DFT results

Task: estimate the r2SCAN with a full core hole result for an O atom (neighbours Ga at 1.87 Å (which has 4 O), Ga at 2.04 Å (5 O), Zn at 2.24 Å (5 O), In at 2.25 Å (6 O), Zn at 2.48 Å (3 O); 3.72 Å from the defect) at an O vacancy (charge 0; the missing O was bonded to 1 In and 2 Zn; nearest metals Zn at 1.4 Å, In at 1.7 Å, Zn at 1.8 Å, In at 3.2 Å and Zn at 3.5 Å) in amorphous InGaZnO4 (cooled at 270 K/ps) (1 eV broadening, energy scale calibrated to ZnO's measured peak) (remark: not checked against measurements; a learned potential made the glass; the structure isn't a minimum in HSE06).
Answer: peak cross-section of the O K-edge absorption (1st of 2 peaks) 1.10 Mb and peak cross-section of the O K-edge absorption (2nd of 2 peaks) 0.93 Mb

Task: estimate the r2SCAN with half a core hole result for the mean spectrum of 8 random O atoms in amorphous In-Ga-Zn-O (In:Ga:Zn = 1:3:2) (non-defective cell, melt-quench realization 2, spectrum broadened by 1 eV, photon energies calibrated using the experimental ZnO peak) (remark: not checked against measurements; a learned potential made the glass).
Answer: peak cross-section of the O K-edge absorption (the only peak) 1.08 Mb

Q: What does r2SCAN with half a core hole give for an O atom (neighbours Zn at 1.92 Å (which has 4 O), Zn at 1.96 Å (4 O), Zn at 2.04 Å (5 O), In at 2.21 Å (5 O)) in amorphous InZnO_x (In/Zn = 1/1) (non-defective cell, melt-quench realization 4, spectrum broadened by 1 eV, photon energies calibrated using the experimental ZnO peak) (remark: not checked against measurements; a learned potential made the glass)?
A: The peak cross-section of the O K-edge absorption (1st of 3 peaks) is 1.06 Mb, the peak cross-section of the O K-edge absorption (2nd of 3 peaks) is 1.06 Mb and the peak cross-section of the O K-edge absorption (3rd of 3 peaks) is 0.72 Mb.

Q: What does r2SCAN with a full core hole give for an O atom (neighbours Ga at 1.87 Å (which has 4 O), Zn at 2.07 Å (4 O), Zn at 2.07 Å (4 O), In at 2.24 Å (5 O)) in amorphous In-Ga-Zn-O (In:Ga:Zn = 1:3:6) (non-defective cell, melt-quench realization 3, spectrum broadened by 1 eV, photon energies calibrated using the experimental ZnO peak) (remark: not checked against measurements; a learned potential made the glass)?
A: The peak cross-section of the O K-edge absorption (1st of 3 peaks) is 1.43 Mb, the peak cross-section of the O K-edge absorption (2nd of 3 peaks) is 0.69 Mb and the peak cross-section of the O K-edge absorption (3rd of 3 peaks) is 0.56 Mb.

Task: estimate the r2SCAN with half a core hole result for an O atom (neighbours Zn at 1.86 Å (which has 4 O), Zn at 1.89 Å (4 O), In at 2.08 Å (5 O)) in amorphous In-Ga-Zn-O (In:Ga:Zn = 1:1:4) (non-defective cell, melt-quench realization 4, spectrum broadened by 1 eV, photon energies calibrated using the experimental ZnO peak) (remark: not checked against measurements; a learned potential made the glass).
Answer: peak cross-section of the O K-edge absorption (1st of 2 peaks) 1.04 Mb and peak cross-section of the O K-edge absorption (2nd of 2 peaks) 0.41 Mb

Task: estimate the r2SCAN with half a core hole result for an O atom (neighbours In at 2.14 Å (which has 5 O), In at 2.19 Å (6 O), In at 2.23 Å (6 O), In at 2.26 Å (6 O); 2.36 Å from the defect) at an O vacancy (charge +2; the missing O was bonded to 2 In and 1 Ga; nearest metals In at 2.1 Å, Ga at 2.5 Å, In at 2.6 Å, In at 3.2 Å and In at 3.3 Å) in amorphous InGaO_x (In/Ga = 1/1) (1 eV broadening applied, energy calibrant: measured ZnO peak) (remark: not checked against measurements; a learned potential made the glass; includes a lasting rearrangement of the glass).
Answer: peak cross-section of the O K-edge absorption (1st of 3 peaks) 1.64 Mb, peak cross-section of the O K-edge absorption (2nd of 3 peaks) 0.80 Mb and peak cross-section of the O K-edge absorption (3rd of 3 peaks) 0.67 Mb

Task: estimate the LAK with a full core hole on r2SCAN geometries result for an O atom (neighbours Ga at 1.83 Å (which has 4 O), Ga at 1.88 Å (4 O), Ga at 2.01 Å (5 O)) in non-crystalline Ga2O3 (non-defective cell, melt-quench realization 4, spectrum broadened by 1 eV, photon energies calibrated using the experimental ZnO peak) (remark: not checked against measurements; a learned potential made the glass).
Answer: peak cross-section of the O K-edge absorption (1st of 3 peaks) 1.50 Mb, peak cross-section of the O K-edge absorption (2nd of 3 peaks) 0.82 Mb and peak cross-section of the O K-edge absorption (3rd of 3 peaks) 0.54 Mb

Task: estimate the LAK with a full core hole on r2SCAN geometries result for an O atom (neighbours Ga at 1.96 Å (which has 4 O), In at 2.12 Å (5 O), Zn at 2.13 Å (4 O), In at 2.16 Å (5 O)) in amorphous In-Ga-Zn-O (In:Ga:Zn = 2:1:1) (non-defective cell, melt-quench realization 2, spectrum broadened by 1 eV, photon energies calibrated using the experimental ZnO peak) (remark: not checked against measurements; a learned potential made the glass).
Answer: peak cross-section of the O K-edge absorption (1st of 3 peaks) 0.82 Mb, peak cross-section of the O K-edge absorption (2nd of 3 peaks) 0.98 Mb and peak cross-section of the O K-edge absorption (3rd of 3 peaks) 0.39 Mb

Q: What does r2SCAN with a full core hole give for an O atom (neighbours Ga at 1.86 Å (which has 4 O), Zn at 2.03 Å (4 O), Zn at 2.07 Å (4 O), In at 2.30 Å (4 O); 2.62 Å from the defect) at an O vacancy (charge 0; the missing O was bonded to 1 In, 1 Ga and 2 Zn; nearest metals Ga at 1.6 Å, In at 1.7 Å, Zn at 2.4 Å, Zn at 2.5 Å and Zn at 3.5 Å) in amorphous In-Ga-Zn oxide (In:Ga:Zn = 4:1:1) (1 eV broadening, energy scale calibrated to ZnO's measured peak) (remark: not checked against measurements; a learned potential made the glass)?
A: The peak cross-section of the O K-edge absorption (1st of 2 peaks) is 1.17 Mb and the peak cross-section of the O K-edge absorption (2nd of 2 peaks) is 1.01 Mb.

Task: estimate the LAK with a full core hole on r2SCAN geometries result for an O atom (neighbours Zn at 1.92 Å (which has 4 O), Zn at 1.93 Å (4 O), Zn at 1.96 Å (4 O), Zn at 2.02 Å (5 O)) in amorphous In-Zn oxide (In:Zn = 1:3) (defect-free, quenched sample 1, 1 eV broadening, energy scale calibrated to ZnO's measured peak) (remark: not checked against measurements; a learned potential made the glass).
Answer: peak cross-section of the O K-edge absorption (1st of 3 peaks) 0.90 Mb, peak cross-section of the O K-edge absorption (2nd of 3 peaks) 0.90 Mb and peak cross-section of the O K-edge absorption (3rd of 3 peaks) 0.73 Mb

Task: estimate the LAK with a full core hole on r2SCAN geometries result for an O atom (neighbours Ga at 1.91 Å (which has 5 O), Zn at 1.98 Å (4 O), Zn at 2.06 Å (5 O), In at 2.08 Å (6 O); 3.38 Å from the defect) at an O vacancy (charge 0; the missing O was bonded to 2 In and 1 Zn; nearest metals In at 1.7 Å, Zn at 1.8 Å, In at 1.9 Å, In at 3.3 Å and Zn at 3.3 Å) in amorphous In-Ga-Zn-O (In:Ga:Zn = 3:1:1) (1 eV broadening applied, energy calibrant: measured ZnO peak) (remark: not checked against measurements; a learned potential made the glass; it may ionize in a larger cell; includes a lasting rearrangement of the glass).
Answer: peak cross-section of the O K-edge absorption (1st of 2 peaks) 1.13 Mb and peak cross-section of the O K-edge absorption (2nd of 2 peaks) 0.96 Mb

Task: estimate the r2SCAN with a full core hole result for an O atom (neighbours Ga at 1.82 Å (which has 4 O), Zn at 1.90 Å (5 O), Zn at 2.03 Å (4 O), Zn at 2.22 Å (5 O)) in amorphous In-Ga-Zn oxide (In:Ga:Zn = 1:1:2) (defect-free, quenched sample 4, 1 eV broadening, energy scale calibrated to ZnO's measured peak) (remark: not checked against measurements; a learned potential made the glass).
Answer: peak cross-section of the O K-edge absorption (1st of 3 peaks) 0.96 Mb, peak cross-section of the O K-edge absorption (2nd of 3 peaks) 0.95 Mb and peak cross-section of the O K-edge absorption (3rd of 3 peaks) 0.42 Mb